Simulation summary

| Formula | System | Method | Remark | ε(+1/0) − E$_{VBM}$, Si [eV] | ε(0/-1) − E$_{VBM}$, Si [eV] |
|---|---|---|---|---|---|
| oxygen vacancy with Cl added, close to the interface between SiO$_2$ and Si(001) (model 2) | located in Si, interface 1 at a distance of 0.8 Å | DFT-r2SCAN | one site in one model; a metastable level in HSE06; the passivant doesn't stay bonded at the defect; its rebonding leaves an atom further out short of a bond; its depth differs with its charge; the same calculation in HSE06 missed its lab check | 0.58 | 0.27 |